Simulation summary

When RuZnRbBr6 (P312) is calculated with hybrid DFT (HSE06), the computed band gap is 1.78 eV.
We ran DFT (r2SCAN) on AlMgSc3 (Cmcm) and found that its bare plasma frequency ωpl is 2.32 eV, its rms band velocity at the Fermi level is 2.52 ×10⁵ m/s, its ρ·λ is 24.9 ×10⁻¹⁶ Ω m², its smallest intraband plasma frequency is 2.20 eV, its highest plasma frequency ωp in any direction is 2.48 eV and its best-axis ρλ is 23.7 ×10⁻¹⁶ Ω m².
We ran hybrid DFT (HSE06) on Rb2HgTe (Fm-3m) and found that its computed band gap is 2.63 eV.
We ran r²SCAN+rVV10 on ErNd2Na3Te6 (C2/m) and found that its heat of formation is -1.57 eV per atom.